Simulation summary

| Compound | Space group | Case | Theory | Remark | Result |
|---|---|---|---|---|---|
| orthorhombic Ba2MgCd3Ge4 | #21 | (001)-plane biaxial strain: -0.5% | r2SCAN meta-GGA | - | min. optical phonon freq. at Γ (imag. as negative) 40.43 cm-1 |
| GaGe3C3N | Pm | - | DFT (PBEsol) | - | min. optical phonon freq. at Γ (imag. as negative) 144.5 cm-1; average electronic part of the relative permittivity 7.506; directionally averaged long-wavelength refractive index 2.740 |
| BaCdSn | P63mc | - | WC | - | min. optical phonon freq. at Γ (imag. as negative) 58.75 cm-1 |
| rhombohedral InAl7As5P3 | #160 | - | PET-OMat-S+D3(BJ) (machine-learned potential) | - | min. optical phonon freq. at Γ (imag. as negative) 31.39 cm-1 |
| cubic VNb | #227 | constrained to the TaNb lattice | BEEF-vdW | doubtful | min. optical phonon freq. at Γ (imag. as negative) 123.8 cm-1 |
| B27 iron monoboride | - | - | DFT (PBEsol) | - | min. optical phonon freq. at Γ (imag. as negative) 179.3 cm-1 |
| rhombohedral Pb3Sn2SeTe4 | #166 | - | DFT (PBEsol) | - | min. optical phonon freq. at Γ (imag. as negative) 33.08 cm-1 |
| trigonal Sc2HfIr2 | #164 | uniaxial [11-20] strain of +0.75% | PET-MAD-S 1.6 (machine-learned potential) | - | min. optical phonon freq. at Γ (imag. as negative) 115.8 cm-1 |
| NbTi2Se6 | R-3 | - | rVV10 | - | min. optical phonon freq. at Γ (imag. as negative) 83.23 cm-1 |
| trigonal Nb2TiSiC4 | #156 | shear strain of +1.5% between the [1-100] and [0001] directions | DFT (PBEsol) | - | min. optical phonon freq. at Γ (imag. as negative) 84.08 cm-1 |
| trigonal Pb2Sn2CdTe5 | #156 | - | DFT (PBEsol) | - | min. optical phonon freq. at Γ (imag. as negative) 20.89 cm-1 |
| tetragonal Zr2MoAg | #123 | - | SevenNet-l3i5 (machine-learned potential) | doubtful: it relaxed to a cell whose proportions differ from the given one's by over 8% | min. optical phonon freq. at Γ (imag. as negative) 89.80 cm-1 |
| tetragonal AgCu5 | #123 | - | DFT (PBEsol) | - | min. optical phonon freq. at Γ (imag. as negative) 82.26 cm-1 |
| rhombohedral LiMgP | #166 | - | PET-OMAD-S+D3(BJ) (machine-learned potential) | - | min. optical phonon freq. at Γ (imag. as negative) 144.6 cm-1; mean κ_lat (T = 300 K) 7.816 W m⁻¹ K⁻¹; κ_L perpendicular to c at 300 K 8.669 W m⁻¹ K⁻¹; c-axis κ_lat at 300 K 6.110 W m⁻¹ K⁻¹; isotropic average of the lattice thermal conductivity tensor at 300 K in the absence of isotopic disorder 7.979 W m⁻¹ K⁻¹ |
| cubic NbAl | #227 | - | DFT-LDA | - | min. optical phonon freq. at Γ (imag. as negative) 193.4 cm-1 |
| orthorhombic Zr2Zn3Si | #25 | constrained to the Zr2Zn3Ga lattice | SevenNet-0 (machine-learned potential) | - | min. optical phonon freq. at Γ (imag. as negative) 65.29 cm-1 |